DFT results

Within HSE, LiCaAlN2 (P2_1/c) is found to have a theoretical minimum direct band gap of 4.04 eV.